1. bare W(110) versus amorphous Si3N4 with surface densities of 4.3 nm⁻² NH2 and 4.3 nm⁻² NH, initial uptake of tetrakis(tert-butoxo)hafnium after the inhibitor acetic acid (100 Pa; a layer with a one-molecule gap in each cell wherever it stays), precursor partial pressure 10 Pa: transition-state theory on r2SCAN+rVV10 (no better than guessing on published processes) (remark: this method missed its lab check on sticking probabilities; first steps on ideal surfaces, not a film's selectivity; one patch of a glass that a learned potential made; the slab has a lower form; this approach missed its lab check on selectivity; uptake on W(110) is rough) lg of the substrate-to-substrate uptake rate ratio, W(110) divided by Si3N4, T = 150 °C -14.8, lg of the substrate-to-substrate uptake rate ratio, W(110) divided by Si3N4, T = 250 °C -12.0, lg of the substrate-to-substrate uptake rate ratio, W(110) divided by Si3N4, T = 350 °C -10.1